Simulation summary

CCSD(T)//ωB97X-D3(BJ) run on gas-phase dipolar dissociation e⁻ + Ge2H6 → GeH3⁺ + GeH3⁻ + e⁻ (remark: not checked against measurements) finished: thermochemical reaction threshold ΔE(0 K) = 9.34 eV
PBE0-D3(BJ)//ωB97X-D3(BJ) run on gas-phase ion-pair formation e⁻ + IrCp(py) → IrCp⁻ + pyridine⁺ + e⁻, py: pyridine (remark: not checked against measurements) finished: thermochemical reaction threshold ΔE(0 K) = 11.45 eV
CCSD(T)//ωB97X-D3(BJ) run on gas-phase dissociative electron attachment e⁻ + Si(nPr)Cl2 → Si(nPr)Cl + Cl⁻ (remark: not checked against measurements) finished: thermochemical reaction threshold ΔE(0 K) = -0.18 eV
ωB97M-V//ωB97X-D3(BJ) run on the gas-phase dissociative electron attachment e⁻ + Sn(allyl)Me3 → SnMe3⁻ + allyl (remark: not checked against measurements) finished: thermochemical reaction threshold ΔE(0 K) = 0.78 eV
ωB97M-V//ωB97X-D3(BJ) run on loss of Cl⁻ from GeCl2(NH3) on gas-phase electron attachment to leave neutral GeCl(NH3) (remark: not checked against measurements) finished: thermochemical reaction threshold ΔE(0 K) = 0.60 eV
PBE0-D3(BJ)//ωB97X-D3(BJ) run on the gas-phase dissociative electron attachment e⁻ + AlMe2(NEt2) → AlMe(NEt2)⁻ + CH3 (remark: not checked against measurements) finished: thermochemical reaction threshold ΔE(0 K) = 2.50 eV
ωB97M-V//ωB97X-D3(BJ) run on the gas-phase dissociative ionization e⁻ + BOBr → BBr + O⁺ + 2 e⁻ (remark: not checked against measurements; unsure, as CCSD(T) disagrees) finished: thermochemical reaction threshold ΔE(0 K) = 22.09 eV
PBE0-D3(BJ)//ωB97X-D3(BJ) run on loss of I⁻ from LaI2(OH) on gas-phase electron attachment to leave neutral LaI(OH) (remark: not checked against measurements) finished: thermochemical reaction threshold ΔE(0 K) = 0.93 eV